Calculated properties

With r²SCAN+D3(BJ), we obtain for ordered Ta0.5Nb0.5S2 in P2/m a volume per atom of 19.8 Å³/atom. Calculations on the (10-11) Pd3Te4 surface in R-3m (10.5 Å slab) with v2-sregTM yield a density of states N(E) averaged over approximately EF ± 0.2 eV of 0.585 states/eV per atom.